Calculated properties

## triclinic Ag2Te4O11 (100) (P-1), O (out of AgTeO4) termination above a half layer of Ag2Te2, O, O, AgTeO3 (out of AgTeO4) and 3 O
DFT (r2SCAN) results
electron work function: 5.99 eV

## tetragonal triuranium silicide (110), 4 U termination above U
DFT (r2SCAN) results
electron work function: 3.48 eV

## monoclinic Y4C7 (010) (P21/c), Y termination above Y and C
DFT (r2SCAN) results
electron work function: 3.51 eV

## rhombohedral Hf4TaC5 (10-11) (R-3m), C termination above Hf, C, Hf, C and Ta
DFT (r2SCAN) results
electron work function: 4.44 eV

## orthorhombic YSc4O (021) (Cmcm), Y termination above Sc
DFT (r2SCAN) results
electron work function: 3.05 eV

## orthorhombic HfFe2Si2 (010) (Pbcm), Fe termination above Si
DFT (r2SCAN) results
electron work function: 4.30 eV

## Ni2CoSe4 (C2/m), (001) surface, ending in half a plane of Ni over Se
DFT (r2SCAN) results
electron work function: 5.26 eV

## YbNi (Pnma), (100) surface, ending in Yb over Ni
DFT (r2SCAN) results
electron work function: 2.49 eV

## hexagonal TaMnSi (0001) (P-62m), Mn3Si2 termination above Ta3Si
DFT (r2SCAN) results
electron work function: 4.35 eV

## UCoGa5 (P4/mmm), (112) surface, ending in 2 Ga over UCoGa
DFT (r2SCAN) results
electron work function: 4.03 eV

## cubic Fe5Si3 (100) (Im-3m), a half layer of Fe termination above FeSi3
DFT (r2SCAN) results
electron work function: 4.08 eV

## tetragonal TiAuGa2 (001) (P4/mmm), 2 Ga termination above TiAu
DFT (r2SCAN) results
electron work function: 4.74 eV

## tetragonal MnCo4Ge6 (101) (I-42m), Co termination above Ge
DFT (r2SCAN) results
electron work function: 4.25 eV

## rhombohedral Zr5CN4 (10-11) (R-3m), Zr termination above N, C, Zr and Zr
DFT (r2SCAN) results
electron work function: 3.51 eV

## hexagonal ScHfAu2Ga2 (10-12) (P-6m2), Ga termination above Ga and ScHf
DFT (r2SCAN) results
electron work function: 4.08 eV

## NaCl-type erbium phosphide (100), ErP termination above ErP
DFT (r2SCAN) results
electron work function: 4.14 eV

## MnFeGe (P-3m1), (0001) surface, ending in half a plane of Mn over Ge
DFT (r2SCAN) results
electron work function: 3.68 eV

## rhombohedral Ba3Ru2IrO9 (10-11) (R-3m), Ba termination above O
DFT (r2SCAN) results
electron work function: 3.54 eV

## VMo2O6 (P42/mnm), (001) surface, ending in Mo over 2 O
DFT (r2SCAN) results
electron work function: 4.78 eV

## orthorhombic CuMnCrO4 (001) (Imma), 2 O termination above 2 Cr
DFT (r2SCAN) results
electron work function: 4.70 eV

## Hf2Co2Ir2GaAl (P-4m2), (100) surface, ending in HfCoIrGa over HfCoIrAl
DFT (r2SCAN) results
electron work function: 4.28 eV

## tetragonal LaPd2Si2 (101) (I4/mmm), Pd termination above Si
DFT (r2SCAN) results
electron work function: 4.90 eV

## L12 ZrRh3 (110) (Pm-3m), 2 Rh termination above ZrRh
DFT (r2SCAN) results
electron work function: 4.37 eV

## ErNi4B (P6/mmm), (10-11) surface, ending in Ni over Ni and 2 Ni
DFT (r2SCAN) results
electron work function: 4.59 eV